{"compound": "Tl2HgS2", "space_group": "C2/m", "method": "r2SCAN meta-GGA", "mass per unit volume [g/cm3]": 7.42, "energy above the convex hull of competing phases [meV per atom]": 41, "atomization energy per atom [eV atom⁻¹]": 2.43}
{"compound": "HgTaS2", "space_group": "Pbcm", "method": "r²SCAN+rVV10", "mass per unit volume [g/cm3]": 8.60, "DOS at E_F [per eV per atom]": 0.442}
{"compound": "PdAl2", "space_group": "Fm-3m", "method": "r²SCAN+rVV10", "mass per unit volume [g/cm3]": 5.22, "energy above the convex hull of competing phases [meV per atom]": 50, "atomization energy per atom [eV atom⁻¹]": 4.59, "DOS at E_F [per eV per atom]": 0.36}
{"compound": "Li5MgOF5", "space_group": "C2/m", "system": "spin-unpolarized", "method": "r²SCAN+U", "mass per unit volume [g/cm3]": 2.81}